| Crystal | Symmetry | Theory | Average atomic basin volume of yttrium from Bader analysis [Å³] | Average atomic basin volume of arsenic from Bader analysis [Å³] |
|---|---|---|---|---|
| Y5As3 | P6_3/mcm, hexagonal | r²SCAN | 18.3 | 31.8 |